Calculated properties

We ran PBEsol+DMFT on Sr2FeNbO6 (space group C2/m) (+2.4% uniaxial strain along [010]) (remark: not the ground state) and found that its maximum long-time d-shell magnetic moment in the paramagnetic phase is 4.683 Bohr magnetons and its largest equal-time local magnetic moment of any d shell is 4.713 Bohr magnetons.
When V$_{5}$Ru$_{4}$Co (space group P4/mmm) (-0.75% biaxial strain in the (001) plane) is calculated with PBEsol+DMFT, the maximum long-time d-shell magnetic moment in the paramagnetic phase is 0.917 Bohr magnetons, the largest equal-time local magnetic moment of any d shell is 1.930 Bohr magnetons and the quasi-particle mass in units of the bare band mass is 1.803.
When CrSCl (chromium sulfide chloride) (space group Pmmn) (+1% biaxial strain in the (001) plane) is calculated with PBEsol+DMFT, the maximum long-time d-shell magnetic moment in the paramagnetic phase is 3.130 Bohr magnetons and the largest equal-time local magnetic moment of any d shell is 3.327 Bohr magnetons.
We ran PBEsol+DMFT on RuCoNi$_{2}$ (space group Imm2) and found that its maximum long-time d-shell magnetic moment in the paramagnetic phase is 0.778 Bohr magnetons, its largest equal-time local magnetic moment of any d shell is 1.624 Bohr magnetons and its quasi-particle mass in units of the bare band mass is 1.968.
When Ti6O (space group P-31m) is calculated with PBEsol+DMFT, the maximum long-time d-shell magnetic moment in the paramagnetic phase is 0.111 Bohr magnetons, the largest equal-time local magnetic moment of any d shell is 1.648 Bohr magnetons and the quasi-particle mass in units of the bare band mass is 1.251.
We ran PBEsol+DMFT on MnRh$_{2}$Ga$_{4}$ (space group P4/mmm) and found that its maximum long-time d-shell magnetic moment in the paramagnetic phase is 2.288 Bohr magnetons and its largest equal-time local magnetic moment of any d shell is 2.840 Bohr magnetons.
When MoP (space group P63/mmc) is calculated with PBEsol+DMFT, the maximum long-time d-shell magnetic moment in the paramagnetic phase is 0.064 Bohr magnetons, the largest equal-time local magnetic moment of any d shell is 1.719 Bohr magnetons and the quasi-particle mass in units of the bare band mass is 1.114.
When VFeCoNi (space group Pmmm) is calculated with PBEsol+DMFT, the maximum long-time d-shell magnetic moment in the paramagnetic phase is 0.766 Bohr magnetons, the largest equal-time local magnetic moment of any d shell is 1.918 Bohr magnetons and the quasi-particle mass in units of the bare band mass is 1.789.
When VRu$_{2}$WN$_{4}$ (space group P3m1) is calculated with PBEsol+DMFT, the maximum long-time d-shell magnetic moment in the paramagnetic phase is 0.361 Bohr magnetons, the largest equal-time local magnetic moment of any d shell is 1.707 Bohr magnetons and the quasi-particle mass in units of the bare band mass is 1.228.
When CoRuAs2 (space group P21/m) is calculated with PBEsol+DMFT, the maximum long-time d-shell magnetic moment in the paramagnetic phase is 0.107 Bohr magnetons, the largest equal-time local magnetic moment of any d shell is 1.440 Bohr magnetons and the quasi-particle mass in units of the bare band mass is 1.233.
When IrCu$_{2}$Ni (space group I4/mmm) is calculated with PBEsol+DMFT, the maximum long-time d-shell magnetic moment in the paramagnetic phase is 0.302 Bohr magnetons, the largest equal-time local magnetic moment of any d shell is 1.033 Bohr magnetons and the quasi-particle mass in units of the bare band mass is 1.374.
When Nb$_{2}$CO$_{2}$ (space group R-3m) is calculated with PBEsol+DMFT, the maximum long-time d-shell magnetic moment in the paramagnetic phase is 0.052 Bohr magnetons, the largest equal-time local magnetic moment of any d shell is 1.579 Bohr magnetons and the quasi-particle mass in units of the bare band mass is 1.066.
When Co$_{2}$PdFe$_{4}$ (space group I4mm) (-0.8% biaxial strain in the (110) plane) is calculated with PBEsol+DMFT, the maximum long-time d-shell magnetic moment in the paramagnetic phase is 2.471 Bohr magnetons and the largest equal-time local magnetic moment of any d shell is 2.727 Bohr magnetons.
When La$_{4}$RhAg$_{2}$In (space group R-3m) is calculated with PBEsol+DMFT, the maximum long-time d-shell magnetic moment in the paramagnetic phase is 0.030 Bohr magnetons, the largest equal-time local magnetic moment of any d shell is 1.202 Bohr magnetons and the quasi-particle mass in units of the bare band mass is 1.009.
We ran PBEsol+DMFT on Nb$_{2}$RuCo$_{3}$ (space group R-3m) and found that its maximum long-time d-shell magnetic moment in the paramagnetic phase is 0.306 Bohr magnetons, its largest equal-time local magnetic moment of any d shell is 1.753 Bohr magnetons and its quasi-particle mass in units of the bare band mass is 1.397.
When Ir3Co4Ag (space group Cm) is calculated with PBEsol+DMFT, the maximum long-time d-shell magnetic moment in the paramagnetic phase is 0.958 Bohr magnetons, the largest equal-time local magnetic moment of any d shell is 1.670 Bohr magnetons and the quasi-particle mass in units of the bare band mass is 2.167.